[HSE] GaN, calcium-phosphorus pair (CaGa–PN), charge 0, spin 1/2, about C3v symmetry, nucleus: Ga with 4 N at 1.94 to 1.95 Å, 4.48 Å from the atom with the most spin, mean of 6 alike (remark: the isotropic part lacks core polarization): gallium-69 contact hyperfine constant = -6.99 MHz, axial hyperfine coupling constant b of ⁶⁹Ga (with A∥ = a + 2b) = 1.14 MHz